Simulation summary

Q: What does rev-vdW-DF2 give for Al/Ir-terminated IrAl(110) with adsorbed Ir(CH₂CHCH₂)(CO)?
A: The shortest bond from adsorbate Ir to surface Al is 2.42 Å, the shortest bond from adsorbate Ir to surface Ir is 2.74 Å, the shortest bond from adsorbate C to surface Ir is 2.03 Å, the longest Ir-C bond length within the adsorbate is 2.20 Å, the C-C bond length within the adsorbate is 1.42 Å and the C-O bond length within the adsorbate is 1.19 Å.